Computed values

| compound | symmetry | case | functional | result |
|---|---|---|---|---|
| ZrTiHfN3 | Imm2, no. 44 | on the lattice of ZrTiNbN3 | r²SCAN | N(E) within ~0.2 eV of EF 0.372 states/eV per atom; intraband plasma frequency ωp (isotropic average) 7.543 eV; direction-averaged ρλ 7.163 10⁻¹⁶ Ω m² |
| Sc3Pd2Ni | P4/mmm, no. 123 | - | r2SCAN+rVV10 | N(E) within ~0.2 eV of EF 0.583 states/eV per atom |
| Ag2Rh3Zn | P4/mmm, no. 123 | on the lattice of Ag2Cu3Zn | WC | N(E) within ~0.2 eV of EF 1.448 states/eV per atom; largest local spin magnetic moment μ_spin 0.000 μ_B |
| PbGeTe4 | I422 | +1% biaxial strain in the (001) plane | GGA-PBEsol | N(E) within ~0.2 eV of EF 0.209 states/eV per atom |
| RhPt3Zn4 | P4/mmm, no. 123 | - | GGA-PBEsol | N(E) within ~0.2 eV of EF 0.214 states/eV per atom |
| ZrTi3Sb2P2 | P3m1 | - | GGA-PBEsol | N(E) within ~0.2 eV of EF 0.316 states/eV per atom; GH 74.99 GPa; VRH Young's modulus 187.5 GPa; C11 191.6 GPa; C12 79.75 GPa; C13 95.61 GPa |
| CsCl-type CoSi | Pm-3m, no. 221 | - | r²SCAN | N(E) within ~0.2 eV of EF 0.516 states/eV per atom; mean Fermi speed 2.599 10⁵ m/s; degree of spin polarisation around EF -66.40 %; largest local spin magnetic moment μ_spin 0.942 μ_B; total energy with respect to the P213 structure 155.7 meV/atom |
| LiO8 | C2/m, no. 12 | - | LDA | N(E) within ~0.2 eV of EF 0.261 states/eV per atom |
| Ti2PtCuIn2 | P-6m2, no. 187 | - | r²SCAN | N(E) within ~0.2 eV of EF 0.748 states/eV per atom; intraband plasma frequency ωp (isotropic average) 4.282 eV; free-carrier plasma energy in the ab plane 2.820 eV; intraband plasma frequency ωp (E ∥ c) 6.252 eV; direction-averaged ρλ 10.79 10⁻¹⁶ Ω m²; basal-plane ρλ 22.80 10⁻¹⁶ Ω m² |
| Nb3W | Pm-3n, no. 223 | - | GGA-PBEsol | N(E) within ~0.2 eV of EF 1.211 states/eV per atom |
| TiPt2Se4Te2 | P-3m1, no. 164 | - | HSE06 | N(E) within ~0.2 eV of EF 0.189 states/eV per atom; degree of spin polarisation around EF 71.35 %; largest local spin magnetic moment μ_spin 0.228 μ_B |
| ScHf3N4 | Pm-3m, no. 221 | - | PBEsol+SOC | N(E) within ~0.2 eV of EF 0.271 states/eV per atom |